Simulation summary

Crystal & Space group & Case & Method & Remark & Result \\
\hline
Mo$_{3}$VNb & #63 & (001)-oriented surface, 4.4 Å film & r²SCAN+D3(BJ)-ATM & - & DOS near E$_{F}$ (about ±0.2 eV) 1.068 states/eV per atom \\
Zn$_{3}$Mg$_{3}$S$_{5}$Se & #8 & - & HSE12 & - & calculated E$_{g}$ (direct) 3.973 eV; hole effective mass m$_{h}$* harmonically averaged over directions 0.520 m0 \\
PtTa$_{8}$ & #139 & - & optB88-vdW & - & DOS near E$_{F}$ (about ±0.2 eV) 0.726 states/eV per atom \\
SrSb2Se4 & Fdd2 & I substituting for Se (4-fold site), 1 in 16 & r2SCAN & - & a 13.58 Å; b lattice parameter 13.38 Å; unit-cell edge length c 9.329 Å; ⟨d$_{NN}$⟩ (dopant site, 2-fold coordination) 3.279 Å; atomic volume change ΔΩ/Ω$_{0}$ 3.397 % \\
CuLa$_{2}$Si$_{2}$ & #12 & Sn-on-Si substitution (3-fold site), 1 in 12 & r2SCAN & - & substitutional energy 0.32 eV \\
Zn$_{2}$MgTe$_{3}$ & #36 & neutral Mg on the Zn site (site 1 of 2), 24-atom cell, from the pure elements & HSE06 & - & E$_{f}$ -0.81 eV \\
wolframite-type nickel molybdate & - & Bi-on-Mo substitution, 1 in 8 & LDA & not the ground state & net spin magnetic moment per cell 15.07 Bohr magnetons; highest spin moment of any atom 1.467 Bohr magnetons \\
CuGe$_{2}$P$_{3}$ & #44 & (100)-oriented surface, 7.6 Å film & r2SCAN & - & EA 5.11 eV \\
TiHf$_{2}$S$_{5}$Se & - & free-standing 2D crystal & r2SCAN & - & VBM depth below vacuum 6.32 eV \\
ordered In$_{0.2}$Ga$_{0.8}$P & #160 & (11$\bar{2}$0)-oriented surface, 3.9 Å film & PBEsol & - & calculated VBM–CBM gap 1.77 eV \\
Sc$_{5}$C & #166 & - & MACE-MPA-0 (machine-learned potential) & - & frequency of the lowest Γ-point optical mode (negative values denote imaginary frequencies) 57.98 1/cm \\
Au$_{2}$Co$_{3}$Ru$_{4}$ & #42 & - & PBEsol & not the ground state & ΔH$_{f}$ 0.26 eV/atom \\
Al$_{3}$P$_{2}$As & #156 & - & r2SCAN & - & a 3.918 Å; unit-cell edge length c 9.593 Å \\
Co$_{2}$FeW & #123 & - & MS-PBEl & - & DOS near E$_{F}$ (about ±0.4 eV) 0.640 states/eV per atom \\
Sr4Ag2Cu2BiAs3 & Imm2 & - & r2SCAN & - & DOS near E$_{F}$ (about ±0.4 eV) 0.098 states/eV per atom; mixing enthalpy with respect to P$\bar{6}$m2 Sr$_{2}$AgCuAs$_{2}$ and P$\bar{6}$m2 Sr$_{2}$AgCuBi$_{2}$ 36.71 meV/atom \\
MoNbC$_{2}$ & #189 & - & r2SCAN & - & ΔH$_{f}$ -0.22 eV/atom \\